DFT results

[r²SCAN] Ti4Co7Ge6 in Im-3m, neutral Co vacancy (4-fold site), 34-atom cell: average outward displacement of the defect's nearest neighbors = -0.100 angstrom, largest displacement magnitude among host-lattice atoms = 0.101 angstrom
[r²SCAN] orthorhombic MnCr2WO8 in Cmmm, (100) facet, thickness t = 9.5 Å (remark: not the ground state): work function φ = 5.7 eV
[PET-OMat-S (machine-learned potential)] orthorhombic LuAP (LuAlO3) in Pnma: volume per atom = 10 Å3/atom
[HSE] tetragonal Mg2AgGaSe4 in I-42m: onset energy of strong light absorption (abs. coeff. 10/μm) = 3.625 eV, R(589 nm) = 17.08 %, n(589 nm) = 2.409, imaginary part of the refractive index at 589 nm = 0.000, n(193 nm) = 2.574, imaginary part of the refractive index at 193 nm = 1.538
[HSE] tetragonal BaZnAlSi2 in I-4m2, (100) facet, thickness t = 6.7 Å: DOS near EF (about ±0.2 eV) = 0.428 states/eV per atom
[SCAN+rVV10] tetragonal ordered Sn0.1Si0.9 in I-4: calculated maximum gap around the Fermi energy = 0.788 eV, calculated energy gap between occupied and unoccupied states = 0.788 eV
[HSE12s] tetragonal SrAg2Al2 in P4/nmm, (110) facet, thickness t = 6.6 Å: work function φ = 3.5 eV
[AM05] tetragonal ordered Hf0.5Ti0.5O2 in P-42_1m, N_O (next to 2 Hf and 1 Ti), substitution level 1/16: net magnetic moment of the simulation cell (spin only) = 1 Bohr magnetons, maximum site-projected spin moment = 0.700 Bohr magnetons
[r²SCAN] Mg4Au3As in R-3m, Cd substituting for Au (14-fold site), 1 in 12: DOS near EF (about ±0.4 eV) = 0.260 states/eV per atom
[r²SCAN] BaSb3 in C2/m, Sn substituting for Sb (3-fold site), 1 in 24: lattice constant a = 10.94 angstrom, b lattice parameter = 8.585 angstrom, lattice constant c = 6.596 angstrom, average distance from the dopant site to its 3 nearest neighbors = 2.893 angstrom, relative variation of the volume per atom = -0.115 %
[GGA-PBEsol] tetragonal YSc3Cu4 in P4/mmm, Nb_Sc (site 3 of 3), substitution level 1/12 (remark: doubtful: the average over energy may be far from the value at the Fermi level itself, and can even change the other way): DOS near EF (about ±0.4 eV) = 0.860 states/eV per atom
[DFT-LDA] orthorhombic Cu2NiO3 in Pmmn, (010) facet, thickness t = 14.0 Å (remark: not the ground state; doubtful: it includes the strain energy of another functional's geometry): surface energy σ = 1.1 J/m²
[r²SCAN-L] cubic LaYAuZn in F-43m: DOS near EF (about ±0.4 eV) = 0.916 states/eV per atom
[optB86b-vdW] tetragonal ScRu2P2 in I4/mmm, (100) facet, thickness t = 4.0 Å: work function φ = 4.8 eV
[r²SCAN] trigonal ordered Cs0.5K0.5ZnAs in P-3m1: formation energy from the elements = -0.6 eV/atom
[WC] NbCu2 in P6/mmm (remark: doubtful: it includes the strain energy of another functional's geometry): formation energy from the elements = 0.0 eV/atom
[r²SCAN] orthorhombic Pt2B in Fddd, (010) facet, thickness t = 6.4 Å: calculated band gap Eg = 0.0 eV
[r²SCAN] rhombohedral HgPbO3 in R-3, (11-20) facet, thickness t = 8.7 Å: E_vac − E_VBM = 6.7 eV
[r²SCAN] orthorhombic CrPdAs in Pnma, (001) facet, thickness t = 15.1 Å: DOS near EF (about ±0.2 eV) = 0.395 states/eV per atom, degree of spin polarisation around EF = 27.55 %, maximum site-projected spin moment = 3.590 Bohr magnetons
[PET-OMAD-S (machine-learned potential)] monoclinic Sc4AsTe3Se in Cm: vt (polycrystal) = 2.687 km/s, elastic Debye temperature θD = 304.1 K
[vdW-DF-C09] La2YPt2 in P4/mbm, neutral O interstitial, 30-atom cell: DOS near EF (about ±0.4 eV) = 0.895 states/eV per atom
[PET-OMAD-S+D3(BJ) (machine-learned potential)] Sr5Se4Te in I4/m: volume per atom = 30 Å3/atom
[r²SCAN] rhombohedral ordered Cd0.8Zn0.2S0.8Se0.2 in R3m, (11-20) facet, thickness t = 6.1 Å: conduction band minimum below the vacuum level = 3.9 eV
[DFT-LDA] tetragonal LaNi4Si2 in I4/mcm, (101) facet, thickness t = 12.8 Å (remark: doubtful: it includes the strain energy of another functional's geometry): surface energy σ = 1.9 J/m²